Calculated properties

Crystal  Space group  System  Theory  Remark  Result  lab value
ZnCdSeTe(11-20) surface  P3m1, no. 156  8.7 Å thin film  PBEsol  -  IP 5.5 eV  -
LiAg3  I4/mmm  (100) surface, 4.0 Å film  LDA  doubtful: the k-mesh, or the interpolation on it, may be too coarse  DOS near E_F (about ±0.2 eV) 0.191 states/eV per atom  -
Fe2CoCu  Pmmm  -  LDA  -  highest spin magnetic moment among all atomic sites 2.210 μ_B  -
Sr4PtO6  R-3c  Rh substituting for Pt, 1 in 4  PBEsol  -  calculated max. energy gap near E_F 1.985 eV; calculated occupied-unoccupied gap 0.000 eV  -
Ga₄InAs₃Sb₂(010) surface  Cm, no. 8  8.4 Å thin film  LDA  -  IP 4.9 eV  -
antifluorite K₂Te(111) surface  -  19.0 Å thin film  rSCAN  doubtful: it includes the strain energy of another functional's geometry  specific surface energy 0.2 J m-2  -
AlB3N4  P-43m  -  MACE-MPA-0 (machine-learned potential)  -  excess enthalpy over a mechanical mixture of F-43m BN and F-43m AlN 297.0 meV atom⁻¹  -
Al₃GaB₂As₆  P1, no. 1  -  HSE06@PBE  -  calculated energy band gap 1.4 eV  -
CsSbO₂(001) surface  C2/c, no. 15  4.7 Å thin film  MACE-MPA-0 (machine-learned potential)  -  specific surface energy 0.2 J m-2  -
NaNO2  Imm2  (010) surface, 13.7 Å film  r2SCAN  doubtful: it includes the strain energy of another functional's geometry  specific surface energy 0.4 J m-2  -
FeSi-type OsSi  P213  -  PW91  -  calculated E_g (direct) 0.537 eV  band gap 0.34 eV (cubic FeSi type, 300 K)
Cd3Hg3Se2STe3  Cm  neutral Te-on-Hg antisite (site 2 of 2), 36-atom cell  PBEsol  -  average outward breathing displacement of the defect's nearest neighbours 0.098 Å; maximum atomic displacement in the host lattice 0.307 Å  -
PdNiGe2  Pmn21  (100) surface, 5.3 Å film  r2SCAN  -  specific surface energy 1.3 J m-2  -
Co₂Cu₂AsSb  P4mm, no. 99  neutral As vacancy (V_As), 24-atom simulation cell, with respect to the elemental phases  PBE  -  defect formation energy 2.6 eV  -
titanium tin selenide (TiSnSe₄)  C2/m, no. 12  -  PET-OMAD-S (machine-learned potential)  doubtful: it includes the strain energy of another functional's geometry  E_f -0.7 eV per atom  -
2H-MoS₂  -  W incorporated on the Mo sublattice (W_Mo), doped at 1 in 8, biaxially strained by +1.5% in the (0001) plane  PBE+rVV10L  doubtful: it includes the strain energy of another functional's geometry  energy of substitution 0.2 eV  -